shorted MIM capacitor with a wurtzite Al0.67Sc0.33N(0001) dielectric and Mo(110) electrodes, 8 cation planes thick, ordered alloy with zigzag chains of the rarer cation, bcc Mo strained to fit the film, abrupt single-domain model, with Ru in place of the metal of the electrode's first plane at its top interface, polarized toward the top interface by r2SCAN+rVV10 (remark: not checked against measurements; an electrode reconstructed) → shift of the top interface's electron barrier from the unmodified interface's -0.12 eV
wurtzite Al0.67Sc0.33N(0001) film sandwiched between Ti-terminated TiN(111) electrodes under short-circuit conditions, d = 8 cation planes, chain-ordered alloy, rock-salt TiN strained to the film, ideal abrupt interfaces, one domain, W for the metal of the first electrode plane at the top interface, polarized toward the top interface by LDA on r2SCAN+rVV10 geometries (remark: not checked against measurements; the electrode is strained by up to 5.6%; an electrode reconstructed) → shift of the top interface's electron barrier from the unmodified interface's -0.31 eV